Relaxed structures from a DFT study of the aqueous cleavage of the Si-O bond of Si(OH)3-OSi(OH)3 (a cluster model of SiO2) by water (helped by F⁻); 3 further explicit waters

They can include metastable forms and fragments. Learned potentials proposed many of the starting structures.

An intermediate (1 F, 14 H, 11 O and 2 Si atoms, charge -1, singlet), relaxed in B3LYP-D4 in a continuum of water:
28
pbc="F F F"
O -0.689 2.479 1.347
Si -0.881 1.614 -0.032
O 0.135 2.122 -1.216
O -2.41 1.95 -0.492
O -0.652 0.038 0.258
Si -0.18 -1.448 -0.33
O -1.851 -1.825 -0.795
O 0.301 -1.61 -1.941
O -0.106 -2.754 0.739
O 1.909 -0.149 2.554
F 1.757 2.224 2.46
O -3.431 -0.05 -1.959
O 1.535 -1.058 0.165
O 2.63 1.107 -0.974
H 0.197 2.454 1.771
H 1.079 1.82 -1.159
H -2.858 1.267 -1.062
H -1.923 -2.638 -1.315
H -2.859 -0.757 -1.535
H -0.937 -3.248 0.777
H 1.827 1.171 2.512
H 1.206 -0.498 3.125
H -4.34 -0.273 -1.709
H 1.242 -1.438 -2.085
H 1.733 -0.527 1.623
H 2.126 -1.823 0.101
H 3.137 1.574 -0.293
H 2.305 0.274 -0.534
